Calculated properties

compound  symmetry  method  frequency of the lowest Γ-point optical mode (negative values denote imaginary frequencies) [cm⁻¹]
AgRuMo6  Pm-3, #200  PET-OMat-S (machine-learned potential)  102.0